Task: estimate the hybrid DFT (HSE06) result for Nb2Co4Si3 (P-3m1, trigonal) (keeping the Nb2Co4Al3 lattice).
Answer: calculated E_g 0.00 eV

Task: estimate the AM05 result for Cd6S2SeTe3 (Cm, monoclinic).
Answer: calculated E_g 0.47 eV

Task: estimate the mBEEF result for FePt6Ni (P4/mmm, tetragonal).
Answer: calculated E_g 0.00 eV

Q: What does DFT (r2SCAN) give for Mg4In3Cd (P4/mmm, tetragonal)?
A: The calculated E_g is 0.00 eV.